{"formula": "VTeSe", "case": "Ta substitutional on vanadium (Ta_V) in a sheet, 14.3% Ta substitution", "xc": "LDA", "density of states within about 0.4 eV of the Fermi energy [states/eV per atom]": 0.733, "spin polarization near the Fermi level [%]": -7.64, "total magnetization of the cell [μB]": 4.741, "maximum site-projected spin moment [μB]": 0.653}
{"formula": "MoVS2Se2", "sg": "P3m1, #156", "xc": "r²SCAN+rVV10", "density of states within about 0.4 eV of the Fermi energy [states/eV per atom]": 0.144, "spin polarization near the Fermi level [%]": -35.35, "maximum site-projected spin moment [μB]": 0.983}
{"formula": "cubic silicon diarsenide", "case": "neutral interstitial C atom (C_i), 24 atoms per supercell", "xc": "r²SCAN", "density of states within about 0.4 eV of the Fermi energy [states/eV per atom]": 0.209}
{"formula": "HfZrS3O", "sg": "Amm2, #38", "xc": "WC", "density of states within about 0.4 eV of the Fermi energy [states/eV per atom]": 0.074}
{"formula": "Ag4PdCuSn2", "sg": "Pm", "case": "Au substituting for Pd, 1 in 4", "xc": "WC", "density of states within about 0.4 eV of the Fermi energy [states/eV per atom]": 0.292}
{"formula": "Pt4GeSi3", "sg": "Pmc21, #26", "case": "neutral Pt interstitial (Pt_i), 32 atoms per supercell", "xc": "GGA-PBE", "density of states within about 0.4 eV of the Fermi energy [states/eV per atom]": 0.254}
{"formula": "LiAlSi", "sg": "P4/nmm", "case": "neutral Li-on-Si antisite, 24-atom cell", "xc": "GGA-PBE", "density of states within about 0.4 eV of the Fermi energy [states/eV per atom]": 0.233}
{"formula": "HfTiSi4", "sg": "P21/m, #11", "case": "neutral antisite Hf on the Ti sublattice (Hf_Ti), 24 atoms per supercell", "xc": "GGA-PBEsol", "density of states within about 0.4 eV of the Fermi energy [states/eV per atom]": 0.256}
{"formula": "SrPt3O4", "sg": "Pm-3n", "xc": "GGA-PBE", "density of states within about 0.4 eV of the Fermi energy [states/eV per atom]": 0.223}
{"formula": "θ-tantalum mononitride", "sg": "P-6m2, #187", "xc": "rVV10", "density of states within about 0.4 eV of the Fermi energy [states/eV per atom]": 0.053}
{"formula": "Mg4AlSb", "sg": "R-3m, #166", "case": "Ag substitutional on Mg (Ag_Mg) (10-fold site), on 1 of 16 sublattice sites", "xc": "GGA-PBEsol", "density of states within about 0.4 eV of the Fermi energy [states/eV per atom]": 0.229}
{"formula": "WRuIr2O8", "sg": "Cmmm", "case": "neutral Ir vacancy, 24-atom cell", "xc": "LAK", "density of states within about 0.4 eV of the Fermi energy [states/eV per atom]": 0.360}
{"formula": "HfVH4", "sg": "R-3m, #166", "xc": "r²SCAN", "density of states within about 0.4 eV of the Fermi energy [states/eV per atom]": 0.317, "spin polarization near the Fermi level [%]": 25.69, "maximum site-projected spin moment [μB]": 1.808}
{"formula": "Sn2Si3Ge5", "sg": "Cm, #8", "case": "Al substitutional on Sn (Al_Sn) (site 2 of 2), on 1 of 6 sublattice sites", "xc": "AM05", "density of states within about 0.4 eV of the Fermi energy [states/eV per atom]": 0.102}
{"formula": "Hf3Nb3C5", "sg": "Cm, #8", "xc": "SCAN", "density of states within about 0.4 eV of the Fermi energy [states/eV per atom]": 0.281}
{"formula": "Ir5Co3Al8", "sg": "Amm2, #38", "case": "Pd substitutional on Ir (Pd_Ir) (site 2 of 5), 20% Pd substitution", "xc": "LDA", "density of states within about 0.4 eV of the Fermi energy [states/eV per atom]": 0.366}